Task: estimate the HSEsol result for Zr₂NiGe in P2₁/m.
Answer: density of states within about 0.2 eV of the Fermi energy 0.629 states/eV per atom

Task: estimate the r²SCAN result for V₃Pd in Cmmm.
Answer: density of states within about 0.2 eV of the Fermi energy 1.030 states/eV per atom, mean carrier speed at the Fermi energy 3.165 10⁵ m/s, intraband plasma frequency ωp (isotropic average) 5.176 eV and ⟨ρλ⟩ (orientational average) 7.431 10⁻¹⁶ Ω m²

Q: What does r²SCAN give for In₃AlSb₂As₂ in R3m ((0001)-plane biaxial strain: +2.4%)?
A: The density of states within about 0.2 eV of the Fermi energy is 0.030 states/eV per atom, the E_strain is 11.08 meV/atom and the mean in-plane normal stress in the tension-positive convention is 2.355 GPa.

Q: What does LAK give for In3BN2P2 in P-4m2?
A: The density of states within about 0.2 eV of the Fermi energy is 0.073 states/eV per atom.

Task: estimate the optPBE-vdW result for CaPtAu₂ in P4/mmm.
Answer: density of states within about 0.2 eV of the Fermi energy 0.190 states/eV per atom, mean carrier speed at the Fermi energy 8.613 10⁵ m/s, Hill-averaged shear modulus GH 31.49 GPa, VRH-averaged elastic modulus E 85.67 GPa, stiffness matrix element C11 139.6 GPa and stiffness matrix element C12 76.89 GPa

Q: What does r2SCAN+SOC give for TiMo₂Ru in I4/mmm (in the unit cell of TiTa₂Ru)?
A: The density of states within about 0.2 eV of the Fermi energy is 0.534 states/eV per atom.

Task: estimate the rSCAN result for MoRu₃RhAl₃ in Amm2.
Answer: density of states within about 0.2 eV of the Fermi energy 0.217 states/eV per atom

Task: estimate the r2SCAN-L result for SrAg2GaGe in I4mm.
Answer: density of states within about 0.2 eV of the Fermi energy 0.398 states/eV per atom

Task: estimate the optB88-vdW result for Mg₄Rh₂SnGe in P-6m2.
Answer: density of states within about 0.2 eV of the Fermi energy 0.355 states/eV per atom

Task: estimate the GGA-PBEsol result for NbP in Cmcm.
Answer: density of states within about 0.2 eV of the Fermi energy 0.548 states/eV per atom and mean carrier speed at the Fermi energy 4.209 10⁵ m/s

Q: What does HSE06+D3(BJ) give for ZrSnTe₄ in P3m1?
A: The density of states within about 0.2 eV of the Fermi energy is 0.209 states/eV per atom, the Hill-averaged shear modulus GH is 19.07 GPa, the VRH-averaged elastic modulus E is 48.51 GPa, the stiffness matrix element C11 is 81.56 GPa, the stiffness matrix element C12 is 26.53 GPa and the stiffness matrix element C13 is 16.32 GPa.

Task: estimate the HSE result for Hf₂ZrVN₄ in P4mm (in the unit cell of Hf₂ZrTiN₄).
Answer: density of states within about 0.2 eV of the Fermi energy 0.186 states/eV per atom, spin polarization ratio near the Fermi energy -0.09 % and largest atomic spin magnetic moment 2.085 μB

Task: estimate the r2SCAN-L result for Ta3Pd2 in I4/mmm.
Answer: density of states within about 0.2 eV of the Fermi energy 0.712 states/eV per atom

Task: estimate the HSE result for LaAu₄ZnIn in I-4m2.
Answer: density of states within about 0.2 eV of the Fermi energy 0.355 states/eV per atom, Hill-averaged shear modulus GH 32.29 GPa, VRH-averaged elastic modulus E 87.71 GPa, stiffness matrix element C11 159.1 GPa, stiffness matrix element C12 93.88 GPa and stiffness matrix element C13 61.30 GPa

Q: What does GGA-PBEsol give for AgCu₅Sn₂ in Amm2 (remark: doubtful)?
A: The density of states within about 0.2 eV of the Fermi energy is 0.284 states/eV per atom.

Task: estimate the HSE result for Ba₂LiAuAs₂ in P-6m2.
Answer: density of states within about 0.2 eV of the Fermi energy 0.018 states/eV per atom

Task: estimate the AM05 result for Nb in Fddd (at 9 GPa).
Answer: density of states within about 0.2 eV of the Fermi energy 1.053 states/eV per atom and mean carrier speed at the Fermi energy 5.865 10⁵ m/s

Q: What does HISS give for TaNi2Al in Fm-3m (on the lattice of HfNi2Al)?
A: The density of states within about 0.2 eV of the Fermi energy is 0.343 states/eV per atom, the spin polarization ratio near the Fermi energy is -8.84 % and the largest atomic spin magnetic moment is 0.036 μB.

Q: What does HSE12s+SOC give for PtAgIn₆ in P-6m2?
A: The density of states within about 0.2 eV of the Fermi energy is 0.396 states/eV per atom.

Task: estimate the MGGAC result for GaSc₂BP₄ in Pm.
Answer: density of states within about 0.2 eV of the Fermi energy 0.138 states/eV per atom

Task: estimate the WC result for Ca₃CuAl₃Si₂ in P-62m.
Answer: density of states within about 0.2 eV of the Fermi energy 0.258 states/eV per atom

Q: What does TPSS give for MoGeO2 in C2/m (remark: doubtful)?
A: The density of states within about 0.2 eV of the Fermi energy is 0.336 states/eV per atom.

Q: What does r²SCAN give for SnGe in Pmna?
A: The density of states within about 0.2 eV of the Fermi energy is 0.069 states/eV per atom.

Q: What does AM05+SOC give for TiCrNiAl in F-43m (-2.4% [001] uniaxial strain)?
A: The density of states within about 0.2 eV of the Fermi energy is 1.774 states/eV per atom, the largest atomic spin magnetic moment is 1.599 μB and the max. abs. orbital moment on a single atom is 0.020 μB.

Q: What does r2SCAN+SOC give for LaYPd₂ in P4/mmm?
A: The density of states within about 0.2 eV of the Fermi energy is 0.738 states/eV per atom and the mean carrier speed at the Fermi energy is 5.030 10⁵ m/s.

Task: estimate the GGA-PBEsol result for RuSbAs in Pmn2₁ (in the unit cell of NiSbAs).
Answer: density of states within about 0.2 eV of the Fermi energy 0.691 states/eV per atom

Q: What does GGA-PBEsol give for TaNbCo₃Cu in R3m ((0001)-plane biaxial strain: -1.5%)?
A: The density of states within about 0.2 eV of the Fermi energy is 1.224 states/eV per atom, the E_strain is 8.449 meV/atom and the mean in-plane normal stress in the tension-positive convention is -7.403 GPa.

Q: What does DFT-LDA give for CsCl-type CoSi in Pm-3m (+6.75% shear strain between [001] and [110])?
A: The density of states within about 0.2 eV of the Fermi energy is 0.999 states/eV per atom, the mean carrier speed at the Fermi energy is 2.548 10⁵ m/s, the spin polarization ratio near the Fermi energy is -24.87 %, the largest atomic spin magnetic moment is 0.182 μB, the E_strain is 12.57 meV/atom and the shear component of the stress tensor is 6.218 GPa.

Task: estimate the GGA-PBEsol result for Cu₂In in Cmcm (ε_biax = +1.5% in the (001) plane, all other strains zero).
Answer: density of states within about 0.2 eV of the Fermi energy 0.283 states/eV per atom, E_strain 3.695 meV/atom and mean in-plane normal stress in the tension-positive convention 2.594 GPa

Task: estimate the HSEsol result for moncheite (PtTe₂).
Answer: density of states within about 0.2 eV of the Fermi energy 0.310 states/eV per atom and mean carrier speed at the Fermi energy 5.729 10⁵ m/s

Task: estimate the HSE06+D3(BJ) result for Hf₃SSe₄Te in P3m1 (+1% [11-20] uniaxial strain).
Answer: density of states within about 0.2 eV of the Fermi energy 0.110 states/eV per atom, E_strain 0.875 meV/atom and uniaxial stress (+ tensile, − compressive) 1.152 GPa

Task: estimate the MVS result for Pd₂Si₃ in P6₃/mmc (+1.2% [0001] uniaxial strain).
Answer: density of states within about 0.2 eV of the Fermi energy 0.244 states/eV per atom